Calculations on BaCo2NbN3 [No. 129] with r2SCAN meta-GGA yield an atomic volume of 14.1 A^3/atom.
With r2SCAN+rVV10, we obtain for YSe2F [No. 14] a net spin moment of 0.00 μB per atom.
With r2SCAN meta-GGA, we obtain for a (101)-oriented chalcopyrite AgGaS2 surface [No. 122] a specific surface energy of 0.47 J m-2.
Calculations on HfFe4Al8 [No. 139] with r2SCAN meta-GGA yield an exothermicity of reaction with solid S of 1.92 eV per S atom and a first-step mass gain due to S uptake of 10.4 %.
With r2SCAN meta-GGA, we obtain for a (30-31)-oriented FeNi3 surface [No. 194] a specific surface energy of 2.45 J m-2.
Calculations on a (10-17)-oriented Mn2Fe2Co surface [No. 166] with r2SCAN meta-GGA yield a specific surface energy of 2.21 J m-2.
With r2SCAN meta-GGA, we obtain for Y2UFe6Ru3B6 [No. 166] a ΔE_f of -0.33 eV/atom.
Calculations on rock-salt MgS [Fm-3m] with r2SCAN meta-GGA yield an elastic shear modulus of 58 GPa and a Young's modulus of 139 GPa.